{"formula": "TeO3", "sg": "P6322, #182", "case": "Nb_{Te} defect, 1 out of 12", "xc": "r2SCAN", "substitution energy E_sub [eV]": -5.30}
{"formula": "TiTa2C2", "sg": "C2/c", "case": "N substituting for C, 1 in 12", "xc": "BEEF-vdW", "remark": "doubtful: it includes the strain energy of another functional's geometry", "substitution energy E_sub [eV]": -1.05}
{"formula": "TiPd2 intermetallic", "sg": "I4/mmm, #139", "case": "Sn_{Pd} defect, 1 out of 18", "xc": "r2SCAN+SOC", "substitution energy E_sub [eV]": -0.30}
{"formula": "Zn8S5Se3", "sg": "Pmm2", "case": "As substituting for Se (site 2 of 2), 1 in 6", "xc": "vdW-DF-cx", "remark": "doubtful: it includes the strain energy of another functional's geometry", "substitution energy E_sub [eV]": 2.04}
{"formula": "Y4Pd2Ag intermetallic", "sg": "R-3m, #166", "case": "Co_{Pd} defect, 1 out of 8", "xc": "HSE06", "substitution energy E_sub [eV]": 2.28}
{"formula": "indium gallium aluminum antimonide (InGaAl4Sb6)", "sg": "Pm, #6", "case": "Hg_{In} defect, 1 out of 4", "xc": "r2SCAN+rVV10", "remark": "doubtful", "substitution energy E_sub [eV]": 1.00}
{"formula": "CeMnNi4 intermetallic", "sg": "F-43m, #216", "case": "Ba_{Ce} defect, 1 out of 4", "xc": "r2SCAN", "remark": "doubtful: it includes the strain energy of another functional's geometry", "substitution energy E_sub [eV]": 3.13}
{"formula": "CaGa3Al intermetallic", "sg": "I4mm, #107", "case": "Cd_{Al} defect, 1 out of 9", "xc": "r2SCAN+D3(BJ)", "substitution energy E_sub [eV]": 0.17}
{"formula": "Mn3FeAl4 intermetallic", "sg": "P4/mmm, #123", "case": "Ni_{Fe} defect, 1 out of 4", "xc": "MACE-MPA-0 (machine-learned potential)", "substitution energy E_sub [eV]": -0.72}
{"formula": "HfNbRh6 intermetallic", "sg": "P-6m2, #187", "case": "Au_{Rh} defect (site 2 of 2), 1 out of 18", "xc": "PBEsol", "substitution energy E_sub [eV]": 0.29}
{"formula": "hafnium zirconium tungsten carbide (HfZr3WC5)", "sg": "R3m, #160", "case": "Ta_{Hf} defect, 1 out of 4", "xc": "LDA", "remark": "doubtful: it includes the strain energy of another functional's geometry", "substitution energy E_sub [eV]": 0.62}
{"formula": "titanium aluminum carbide (Ti3AlC)", "sg": "C2/m, #12", "case": "Sb_{Ti} defect, 1 out of 21", "xc": "PBEsol", "substitution energy E_sub [eV]": 3.78}